{"formula": "Al3 Cu2 La1", "sg": "P6/mmm, No. 191", "xc": "PET-OMAD-S (machine-learned potential)", "compression modulus [GPa]": 88}
{"formula": "Sr2NF (strontium nitride fluoride)", "sg": "R-3m, No. 166", "xc": "PBEsol", "compression modulus [GPa]": 60}
{"formula": "GeSb2Se2Te2", "sg": "R-3m", "xc": "HSE06", "compression modulus [GPa]": 49}
{"formula": "Hf1 Mo1 V4", "sg": "F-43m, No. 216", "xc": "PET-OMat-S (machine-learned potential)", "compression modulus [GPa]": 162}
{"formula": "Ba1 O6 W1 Zr1", "sg": "P312, No. 149", "xc": "HSE06", "compression modulus [GPa]": 92}
{"formula": "Cd3 Hg1 Mg1 O5", "sg": "P1, No. 1", "xc": "PBEsol", "compression modulus [GPa]": 105}
{"formula": "Ga1 Ge1 Pt2 Sr2", "sg": "P4mm, No. 99", "xc": "PBEsol", "compression modulus [GPa]": 45}
{"formula": "La1 Si2 Zn2", "sg": "P4/mmm, No. 123", "xc": "PBEsol", "compression modulus [GPa]": 90}
{"formula": "Al2 La2 S1 Se3", "sg": "Pm, No. 6", "xc": "PET-OMat-S (machine-learned potential)", "compression modulus [GPa]": 54}
{"formula": "Ga2B4N3P3", "sg": "C222", "xc": "PBEsol", "compression modulus [GPa]": 188}
{"formula": "Li2InCl3", "sg": "Immm", "xc": "PBEsol", "compression modulus [GPa]": 29}
{"formula": "Pb2 Se2 Te1 Zn1", "sg": "P-3m1, No. 164", "xc": "PBEsol", "compression modulus [GPa]": 56}
{"formula": "Nb1 W3", "sg": "Immm, No. 71", "xc": "PBEsol", "compression modulus [GPa]": 286}
{"formula": "Ag1 Cu1 Ga1 Sc1", "sg": "F-43m, No. 216", "xc": "HSE06", "compression modulus [GPa]": 101}
{"formula": "As1 H1 Sr1", "sg": "P21/m, No. 11", "xc": "PBEsol+SOC", "compression modulus [GPa]": 37}
{"formula": "Ca2 Se3 Sn1", "sg": "P-3m1, No. 164", "xc": "MACE-MPA-0 (machine-learned potential)", "compression modulus [GPa]": 48}
{"formula": "Lu1 Sc1 Se2", "sg": "P4/mmm, No. 123", "xc": "PBEsol", "compression modulus [GPa]": 92}
{"formula": "Al1 As1 Bi1 In1", "sg": "P-4m2, No. 115", "xc": "PET-MAD-S 1.6 (machine-learned potential)", "compression modulus [GPa]": 49}
{"formula": "As1 Mo4 P7", "sg": "P3m1, No. 156", "xc": "PBEsol", "compression modulus [GPa]": 149}
{"formula": "Mo1 Se2 Te2 Ti1", "sg": "P-6m2, No. 187", "xc": "r²SCAN+rVV10", "compression modulus [GPa]": 37}
{"formula": "N4 Ta1 Ti2 Zr1", "sg": "R3m, No. 160", "xc": "PBEsol", "compression modulus [GPa]": 300}
{"formula": "Mg3 Ti4", "sg": "P6/mmm, No. 191", "xc": "PBEsol", "compression modulus [GPa]": 79}
{"formula": "As2 Ga3 In2 Sb3", "sg": "Imm2, No. 44", "xc": "PET-MAD-S 1.6 (machine-learned potential)", "compression modulus [GPa]": 51}
{"formula": "Ru3Cu2Ag", "sg": "P3m1", "xc": "PBEsol", "compression modulus [GPa]": 220}